{"compound": "RbInTe2", "space_group": "I4/mcm", "method": "HSE06+D3", "enthalpy of formation [eV/atom]": -0.9}
{"compound": "Tb2Cs3Br9(12-32) slab", "space_group": "R-3c, rhombohedral", "method": "r2SCAN+rVV10", "remark": "perhaps lowered by a distortion", "E_surf [J/m2]": 0.2}
{"compound": "Ba2GeTe2Se2", "space_group": "P21/m", "system": "(10-1) surface", "method": "r2SCAN+rVV10", "E_surf [J/m2]": 0.3}
{"compound": "Nb2SrO4(010) slab", "space_group": "Pbcm, orthorhombic", "method": "band alignment in G0W0 (on r2SCAN's bands)", "IP (G0W0) [eV]": 2.79, "EA (G0W0, most stable surface) [eV]": 0.90}
{"compound": "Hf5C4O(001) slab", "space_group": "I4/m, tetragonal", "method": "r²SCAN", "work function [eV]": 3.0}
{"compound": "Ga15BiTe8Se32(110) slab", "space_group": "I-4, tetragonal", "method": "r²SCAN", "remark": "may be polar", "E_surf [J/m2]": 0.4}
{"compound": "Ta2BaO6", "space_group": "P-31m, trigonal", "method": "r²SCAN", "self-trapped electron level depth [eV]": 2.48, "self-trapping energy EST for electrons [eV]": 0.99}
{"compound": "InGa7As8", "space_group": "F-43m", "system": "interstitial O", "method": "r2SCAN, against HSE06's band edges", "acceptor level position above Ev [eV]": 1.02, "depth of the defect's deepest level from the nearer band edge [eV]": 0.03}
{"compound": "GaPt3Pd6(100) slab", "space_group": "P21/m, monoclinic", "method": "r²SCAN", "work function [eV]": 4.7}
{"compound": "GaZnAgTe3", "space_group": "I-42d, tetragonal", "method": "a fit to the RPA's screening (on r2SCAN's bands)", "inverse range of the dielectric screening [Å⁻¹]": 1.15}
{"compound": "NiSc2Si3(111) slab", "space_group": "Fmmm, orthorhombic", "method": "RPBE", "Ead of H using RPBE [eV]": -0.38}
{"compound": "HfPtZn", "space_group": "Cmcm", "system": "(010) surface", "method": "GGA-PBEsol", "E_surf [J/m2]": 1.8}